Task: estimate the OFR2 result for Ti3C2Ge in P63/mmc.
Answer: D(E) averaged from about 0.4 eV below to about 0.4 eV above E_F 0.324 states/eV per atom